Simulation summary

* regular Hf-O bond near the o-HfO2(100)/a-SiO2 interface, 0.6 Å into the orthorhombic HfO2 from interface 1, total charge 0, reaction: Hf-O + H2O → Hf-OH + H-O: r²SCAN + harmonic transition-state theory (remark: one path at one site in one model; a route with other bond changes is lower; only H's modes are counted, with one too many at the saddle; no tunnelling; not checked against measurements) kinetic isotope effect on the forward rate, hydrogen over deuterium (at 125 °C) 1.1, kinetic isotope effect on the forward rate, hydrogen over deuterium (at 400 °C) 1.1, kinetic isotope effect on the reverse rate, hydrogen over deuterium (at 125 °C) 1.0, kinetic isotope effect on the reverse rate, hydrogen over deuterium (at 400 °C) 1.0
* (111)-oriented germanium in which every top surface atom carries one H atom, etch step (*Ge)SiF3 + HF(g) + H2O(g) → *GeH + H2O(g) + SiF4(g) (HF breaking the last Si-Ge back bond, with H2O as the proton's relay), cell area 1.25 nm²: r²SCAN+rVV10 (remark: other bonds change too) change in the cell's outward dipole (after the step, with any gaseous product gone, from the surface before the step) 0.27 e Å